Calculations on an iron interstitial in tetragonal InS [I4/mmm] with the study of a defect in HSE06 (with r2SCAN's lattice and size correction) yield a HSE06 depth of the defect's deepest level from the nearer band edge of 0.13 eV.
With the study of a defect in HSE06 (with r2SCAN's lattice and size correction), we obtain for a substitutional fluorine impurity at the oxygen site in wolframite-type MgMoO4 [P2/c] a HSE06 depth of the defect's deepest level from the nearer band edge of 0.79 eV and a F donor level below the conduction band minimum (HSE06) of 0.79 eV.